silicon mononitride (Pbca) by DFT-r2SCAN => optical dielectric constant calculated with r2SCAN 4.91
Bi2Ge3Se6 (R-3m) by r2SCAN+D4 => equilibrium crystal shape (ECS) elongation 1, equilibrium morphology flatness 2.52, proportion of the equilibrium particle surface occupied by the dominant facet type 51 %, area-weighted mean surface energy from the Wulff construction 0.22 J/m², formation energy ΔEf for a 5 nm crystallite -0.221 eV per atom, Wulff shape sphericity Ψ 0.77
YNb2C3 (C2/m) by DFT-r2SCAN => magnetic moment per atom 0.00 μB per atom
Ta5CuAu4 (Cmmm), (100) surface by DFT-PBEsol => electron work function 4.98 eV
ordered Cs2Li2CuGaSe2.5S1.5 (P2), (221) facet by DFT-r2SCAN (remark: may be polar) => E_surf 0.33 J/m²
Cu2NiSn intermetallic (Pmn2_1), (100) facet by RPBE => ΔE_H (RPBE) -0.29 eV
Rb2CuNbTe4 (Fddd) by DFT-HSE06 => theoretical minimum direct energy gap 1.59 eV, theoretical band-gap energy (incl. SOC) 1.19 eV
Gd8AgGa7O24 (gadolinium silver gallium oxide) (P2_1/c) by DFT-r2SCAN => average volume per atom 11.5 Å3/atom